Mg6CoO8 [Fm-3m, No. 225] by r²SCAN+U => Curie Weiss temperature -3.9 K
TiSn2O4 [P42/mbc, No. 135], Cl_O, site 8h at 0.1 0.62 0, in the growth that favours it most by r²SCAN with HSE06 band edges (remark: further charges may be stable) => formation energy with Fermi level at valence band top (charge +1) 0.13 eV
Ti3Co2In3 [P-62m, No. 189] by r²SCAN + spin-orbit coupling => magnetic anisotropy constant -0.42 MJ/m³, magnetic anisotropy energy -0.17 meV per magnetic atom
YMgSb2 [P4/nmm, No. 129] by r²SCAN+rVV10 => plasma frequency 3.29 eV, rms Fermi velocity 6.25 ×10⁵ m/s, resistivity times mean free path 33.6 ×10⁻¹⁶ Ω m², lowest plasma frequency 1.44 eV, highest plasma frequency 3.90 eV, resistivity times mean free path along best axis 24.3 ×10⁻¹⁶ Ω m²
Ba6Sc2Al4O15 [P2/c, No. 13], Mg_Sc, in the growth that favours it most by r²SCAN with HSE06 band edges (remark: further charges may be stable) => formation energy with Fermi level in mid gap -0.55 eV
Al (110)–single-layer α-In2Se3 (octahedral In down) interface by r²SCAN+rVV10 (remark: the sheet didn't stay whole) => change of vacuum level on adding the sheet 0.029 eV
FeRuRh2Ir4 [P4/mmm] by r²SCAN => field gradient Vzz (Ir) -2.81 ×10²¹ V/m², field gradient's asymmetry (Ir) 0.56, quadrupole coupling size (Ir) 55.5 MHz, highest NQR line (Ir) 29.2 MHz
In2TeSe2 [C2/m], holes by HSE06 + spin-orbit coupling => Seebeck coefficient at 300 K (doping 1e+21 per cm³) -4 μV/K
rhombohedral LaAlO3 [R-3c, No. 167], (Ca_La + Mg_Al) complex by HSE (remark: a level of Ca_La–Mg_Al may be missing) => metastable transition level above valence band (0/-1) 0.81 eV, metastable transition level below conduction band (0/-1) 4.65 eV, metastable transition level above valence band (-1/-2) 0.56 eV, metastable transition level below conduction band (-1/-2) 4.91 eV
SrGeO4H2 [I-42d, No. 122], p-type carriers by HSE06 + spin-orbit coupling (remark: The holes are so heavy that they may hop rather than move in bands, which the calculation assumes) => Seebeck coefficient at 300 K (doping 1e+18 per cm³) 783 μV/K, Seebeck coefficient at 300 K (doping 1e+19 per cm³) 585 μV/K, Seebeck coefficient at 300 K (doping 1e+20 per cm³) 387 μV/K, Seebeck coefficient at 300 K (doping 1e+21 per cm³) 194 μV/K
Sc2TiAuN [P4/mmm, No. 123], gold-197 Mössbauer spectra by r²SCAN => quadrupole splitting (Au) 0.59 mm/s, field gradient Vzz (Au) 5.54 ×10²¹ V/m², field gradient's asymmetry (Au) 0.00
RbNaIrCl6 [P312, No. 149], iridium-193 Mössbauer spectra by r²SCAN+rVV10 => quadrupole splitting (Ir) 5.67 mm/s, field gradient Vzz (Ir) 36.8 ×10²¹ V/m², field gradient's asymmetry (Ir) 0.03
C15H10BrFO [P-1, No. 2] by r²SCAN+rVV10 shifted to the HSE06 gap => calculated onset above band gap 0.18 eV
Cs4CaF5 [I4/m, No. 87] by r²SCAN => magnetic moment 0.00 μB/atom
amorphous As24Te76 by r²SCAN with HSE06's shift => calculated Tauc gap 0.815 eV, refractive index at 1550 nm 4.102
CuNiCr4Se8 [F-43m, No. 216], neutral V_Cr, Cr-rich by r²SCAN (remark: ends as Ni on Cr's site, 4.3 Å from a vacancy of Ni) => formation energy 2.39 eV
1:2 ordered perovskite Ba3MgTa2O9, H_i, in the growth that favours it most by r²SCAN with HSE06 band edges => formation energy with Fermi level in mid gap 0.74 eV
BiCuOSe [P4/nmm], Gd on Bi's site, in the growth that favours it most by r²SCAN with HSE06 band edges => formation energy with Fermi level in mid gap 0.20 eV
MnCoAl2 [P4/mmm, No. 123] by r²SCAN + spin-orbit coupling => orbital moments (spins along c, Mn) 0.020 μB, orbital moments (spins along c, Co) 0.028 μB, orbital moments (spins along a, Mn) 0.020 μB
Cd2Os(CN)6 [P-31m, No. 162], at 300 K by r²SCAN => median free path (heat carriers) 35 nm, median speed (heat carriers) 2.0 km/s, median lifetime (heat carriers) 16 ps
Ba3Sr2Sb3 [P63/mcm, No. 193] by r²SCAN+rVV10 => magnetic moment 0.00 μB/atom
YVO4 [Cmcm, No. 63], vanadium-on-Y antisite defect by r²SCAN with HSE06 band edges => transition level above valence band (+2/+1) 1.74 eV, transition level below conduction band (+2/+1) 3.13 eV, transition level above valence band (+1/0) 2.75 eV, transition level below conduction band (+1/0) 2.13 eV, transition level above valence band (0/-1) 3.83 eV, transition level below conduction band (0/-1) 1.05 eV
PdPtAuB [R3m, No. 160], gold-197 Mössbauer spectra by r²SCAN => quadrupole splitting (Au) -1.52 mm/s, field gradient Vzz (Au) -14.4 ×10²¹ V/m², field gradient's asymmetry (Au) 0.00
Ti2NbFe3 [P4/mmm, No. 123] by r²SCAN + spin-orbit coupling => orbital moments (spins along c, Ti) -0.021 μB, orbital moments (spins along c, Nb) -0.019 μB, orbital moments (spins along a, Ti) -0.022 μB